{"formula": "LuAlSi", "sg": "Cmcm", "case": "averaged over orientations, single crystal with fully diffuse surfaces", "xc": "r2SCAN + SOC + a Boltzmann size-effect model", "remark": "not checked against measurements; its bulk resistivity comes from a calculation that missed its lab check", "square-wire resistivity at 295 K (5 nm wide) [μΩ cm]": 61.3, "square-wire resistivity at 295 K (10 nm wide) [μΩ cm]": 39.0, "square-wire resistivity at 295 K (20 nm wide) [μΩ cm]": 27.6, "square-wire resistivity at 295 K (50 nm wide) [μΩ cm]": 20.9}
{"formula": "MoPt2-type WPt2", "case": "(010)-oriented single crystal, current in the (010) plane at 90° to [100], completely diffuse boundary scattering at the surfaces", "xc": "r2SCAN + a Boltzmann size-effect model", "remark": "not checked against measurements; its bulk resistivity comes from a calculation that missed its lab check", "square-wire resistivity at 295 K (5 nm wide) [μΩ cm]": 86.3, "square-wire resistivity at 295 K (10 nm wide) [μΩ cm]": 62.1, "square-wire resistivity at 295 K (20 nm wide) [μΩ cm]": 49.6}
{"formula": "HfAu3", "sg": "Pmmn, No. 59", "case": "(101) surface on top, current in-plane and orthogonal to [010], single-crystal, purely diffuse surfaces, a the shorter of the a and b axes", "xc": "r2SCAN + a Boltzmann size-effect model", "remark": "not checked against measurements; its bulk resistivity comes from a calculation that missed its lab check", "square-wire resistivity at 295 K (5 nm wide) [μΩ cm]": 75.0, "square-wire resistivity at 295 K (10 nm wide) [μΩ cm]": 50.6, "square-wire resistivity at 295 K (20 nm wide) [μΩ cm]": 38.7}
{"formula": "LuCu2", "sg": "Imma, No. 74", "case": "(100)-oriented single crystal, current in the (100) plane at 90° to [010], completely diffuse boundary scattering at the surfaces", "xc": "r2SCAN + a Boltzmann size-effect model", "remark": "not checked against measurements; its bulk resistivity comes from a calculation that missed its lab check", "square-wire resistivity at 295 K (5 nm wide) [μΩ cm]": 62.8, "square-wire resistivity at 295 K (10 nm wide) [μΩ cm]": 44.1, "square-wire resistivity at 295 K (20 nm wide) [μΩ cm]": 34.8}